Task: estimate the B2GP-PLYP-D3(BJ)//ωB97X-D3(BJ) result for the gas-phase dissociative ionization e⁻ + GaH2(NMe2) → GaH(NMe2)⁺ + H + 2 e⁻ (remark: not checked against measurements).
Answer: thermodynamic threshold (T = 0 K) 9.91 eV

Q: What does B2GP-PLYP-D3(BJ)//ωB97X-D3(BJ) give for dissociative ionization of gaseous WOCl into WO + Cl⁺ + 2 e⁻ by electron impact (remark: not checked against measurements; a ground state's spin is unsure)?
A: The thermodynamic threshold (T = 0 K) is 17.36 eV.

Q: What does B2GP-PLYP-D3(BJ)//ωB97X-D3(BJ) give for the gas-phase dissociative ionization e⁻ + tBuSH → CH3C(CH2)(CH3)SH + H⁺ + 2 e⁻ (parent molecule: tert-butanethiol) (remark: not checked against measurements)?
A: The thermodynamic threshold (T = 0 K) is 17.76 eV.

Task: estimate the PBE0-D3(BJ)//ωB97X-D3(BJ) result for the gas-phase ion-pair formation e⁻ + AlMe2(GeH3) → AlMe2⁺ + GeH3⁻ + e⁻ (remark: not checked against measurements).
Answer: thermodynamic threshold (T = 0 K) 7.53 eV

Task: estimate the ωB97M-V//ωB97X-D3(BJ) result for the gas-phase dissociative ionization e⁻ + ZrF4(thf) → ZrF3(thf)⁺ + F + 2 e⁻ (thf: tetrahydrofuran) (remark: not checked against measurements).
Answer: thermodynamic threshold (T = 0 K) 12.26 eV

Q: What does ωB97M-V//ωB97X-D3(BJ) give for the gas-phase dipolar dissociation e⁻ + MnH(CO)3 → MnH(CO)2⁻ + CO⁺ + e⁻ (remark: not checked against measurements; a ground state's spin is unsure; spin-contaminated)?
A: The thermodynamic threshold (T = 0 K) is 13.72 eV.

Task: estimate the ωB97M-V//ωB97X-D3(BJ) result for the process e⁻ + GeF(NH2)2 → GeF(NH2) + NH2⁻ (dissociative attachment, gas phase) (remark: not checked against measurements).
Answer: thermodynamic threshold (T = 0 K) 0.63 eV

Task: estimate the B2GP-PLYP-D3(BJ)//ωB97X-D3(BJ) result for formation of a rearranged CF3CH2⁺ ion via e⁻ + CH2FCF3 → CF3CH2⁺ + F + 2e⁻ in the gas phase (parent molecule: 1,1,1,2-tetrafluoroethane) (remark: this method's mean absolute error is over its lab check's limit).
Answer: thermodynamic threshold (T = 0 K) 13.59 eV

Task: estimate the r²SCAN-D4//ωB97X-D3(BJ) result for dissociative electron attachment to gas-phase CHF2Br yielding CF2Br⁻ + H (remark: not checked against measurements).
Answer: thermodynamic threshold (T = 0 K) 1.90 eV

Q: What does r²SCAN-D4//ωB97X-D3(BJ) give for the gas-phase dissociative electron attachment e⁻ + GaCl(OEt) → GaCl⁻ + OEt (remark: not checked against measurements; a structure keeps a stray imaginary mode)?
A: The thermodynamic threshold (T = 0 K) is 1.18 eV.

Task: estimate the B2GP-PLYP-D3(BJ)//ωB97X-D3(BJ) result for formation of a rearranged SnHCl⁺ ion via e⁻ + SnHCl2 → SnHCl⁺ + Cl + 2e⁻ in the gas phase (remark: not checked against measurements).
Answer: thermodynamic threshold (T = 0 K) 10.85 eV

Q: What does B2GP-PLYP-D3(BJ)//ωB97X-D3(BJ) give for the gas-phase dissociative ionization e⁻ + MoCpF2 → MoCpF⁺ + F + 2 e⁻ (remark: not checked against measurements; a ground state's spin is unsure)?
A: The thermodynamic threshold (T = 0 K) is 11.35 eV.